Calculations on an O atom (neighbours Ga at 1.79 Å (which has 4 O), Ga at 1.83 Å (4 O), In at 2.08 Å (5 O)) in amorphous In-Ga mixed oxide with a molar In-to-Ga ratio of 1:2 (quenched structure 7, no defects, broadening of 1 eV, energy axis shifted so the ZnO peak matches experiment) with r2SCAN with a full core hole (remark: such values missed their lab check; a learned potential made the glass) yield an onset of the O K-edge absorption (where the cross-section reaches 0.25 Mb) of 532.97 eV, a centroid of the O K-edge absorption (over 528 to 548 eV) of 539.03 eV, a peak energy of the O K-edge absorption (1st of 3 peaks) of 535.1 eV, a peak energy of the O K-edge absorption (2nd of 3 peaks) of 537.4 eV and a peak energy of the O K-edge absorption (3rd of 3 peaks) of 545.1 eV.
With r2SCAN with half a core hole, we obtain for an O atom (neighbours Ga at 1.92 Å (which has 4 O), Ga at 1.99 Å (5 O), In at 2.29 Å (5 O), In at 2.49 Å (5 O); 2.53 Å from the defect) at an O vacancy (charge +2; the missing O was bonded to 2 In and 2 Ga; nearest metals Ga at 2.1 Å, In at 2.3 Å, Ga at 2.4 Å, In at 2.7 Å and Ga at 3.3 Å) in amorphous phase of In-Ga-Zn-O with 2:3:1 cation stoichiometry (1 eV smearing, energy calibration from the experimental ZnO peak position) (remark: such values missed their lab check; a learned potential made the glass) an onset of the O K-edge absorption (where the cross-section reaches 0.25 Mb) of 532.16 eV, a centroid of the O K-edge absorption (over 528 to 548 eV) of 538.52 eV, a peak energy of the O K-edge absorption (1st of 2 peaks) of 534.5 eV and a peak energy of the O K-edge absorption (2nd of 2 peaks) of 539.8 eV.
With r2SCAN with half a core hole, we obtain for an O atom (of a hydroxyl; neighbours Zn at 1.97 Å (which has 4 O), In at 2.12 Å (4 O), In at 2.49 Å (6 O); H at 0.975 Å; 0.97 Å from the defect) at interstitial H (charge +1; as a hydroxyl; nearest metals Zn at 2.4 Å, In at 2.6 Å, In at 2.9 Å, In at 3.1 Å and Ga at 3.2 Å) in a-InGaZnO$_4$ (low density, 5.24 g/cc) (1 eV smearing, energy calibration from the experimental ZnO peak position) (remark: such values missed their lab check; a learned potential made the glass) an onset of the O K-edge absorption (where the cross-section reaches 0.25 Mb) of 533.36 eV, a centroid of the O K-edge absorption (over 528 to 548 eV) of 539.97 eV and a peak energy of the O K-edge absorption (the only peak) of 537.2 eV.
With r2SCAN with a full core hole, we obtain for an O atom (of a hydroxyl; neighbours Ga at 1.86 Å (which has 4 O), Ga at 1.95 Å (5 O); H at 1.009 Å; 1.01 Å from the defect) at interstitial H (charge +1; as a hydroxyl; nearest metals Ga at 2.4 Å, Ga at 2.4 Å, Ga at 2.6 Å, Ga at 2.7 Å and Ga at 3.4 Å) in Ga$_2$O$_3$ with an amorphous structure (1 eV smearing, energy calibration from the experimental ZnO peak position) (remark: such values missed their lab check; a learned potential made the glass) an onset of the O K-edge absorption (where the cross-section reaches 0.25 Mb) of 533.75 eV, a centroid of the O K-edge absorption (over 528 to 548 eV) of 539.58 eV, a peak energy of the O K-edge absorption (1st of 2 peaks) of 539.1 eV and a peak energy of the O K-edge absorption (2nd of 2 peaks) of 542.1 eV.